Compound  Space group  Functional  Result
InAu₂Pd  P4/mmm  PET-OMAD-S (machine-learned potential)  GH 30.02 GPa; aggregate Young's modulus Y (VRH) 84.28 GPa; C11 176.5 GPa; C12 137.2 GPa; C13 128.9 GPa; C33 171.2 GPa
TaZr₂CN  C2  MACE-MPA-0 (machine-learned potential)  GH 92.01 GPa; aggregate Young's modulus Y (VRH) 240.2 GPa; Poisson's ratio (Hill) 0.305; longitudinal sound speed in the polycrystalline material 5.976 km/s; shear sound speed (polycrystalline) 3.164 km/s; Debye temperature derived from elastic moduli 436.1 K
Sc₃RbK₂S₆  Cm  DFT (PBEsol)  GH 30.60 GPa; aggregate Young's modulus Y (VRH) 76.64 GPa; Poisson's ratio (Hill) 0.253; longitudinal sound speed in the polycrystalline material 5.572 km/s; shear sound speed (polycrystalline) 3.206 km/s
GaZnAgSe₃  Cm  DFT (PBEsol)  GH 21.72 GPa; aggregate Young's modulus Y (VRH) 58.29 GPa; Poisson's ratio (Hill) 0.342; longitudinal sound speed in the polycrystalline material 4.011 km/s; shear sound speed (polycrystalline) 1.968 km/s; Debye temperature derived from elastic moduli 229.1 K
MgIrZn  I4mm  PET-OMAD-S (machine-learned potential)  GH 58.08 GPa; aggregate Young's modulus Y (VRH) 148.8 GPa; C11 174.5 GPa; C12 109.2 GPa; C13 90.92 GPa; C33 121.5 GPa
SnBa₄Ge₃O₁₂  P1  MACE-MPA-0 (machine-learned potential)  GH 21.51 GPa; aggregate Young's modulus Y (VRH) 56.05 GPa; ω_max(Γ) of the simulation cell 733.0 1/cm; mixing energy relative to BaGeO₃ and BaSnO₃ in the P212121 structure 11.04 meV per atom; Poisson's ratio (Hill) 0.303; longitudinal sound speed in the polycrystalline material 3.929 km/s
MgAlInSe4  Imma  DFT (PBEsol)  GH 22.56 GPa; aggregate Young's modulus Y (VRH) 60.29 GPa; ω_max(Γ) of the simulation cell 318.8 1/cm; mixing energy relative to MgAl₂Se₄ and MgIn₂Se₄ in the Fd3̄m structure 10.85 meV per atom; Poisson's ratio (Hill) 0.336; longitudinal sound speed in the polycrystalline material 4.365 km/s
TaNbInC  P-3m1  MACE-MPA-0 (machine-learned potential)  GH 82.99 GPa; aggregate Young's modulus Y (VRH) 213.8 GPa; C11 294.0 GPa; C12 107.4 GPa; C13 109.5 GPa; C33 270.8 GPa